Within DFT-r2SCAN, ScInSn₂ (space group No. 123) is found to have an atomic volume of 23.8 A^3/atom.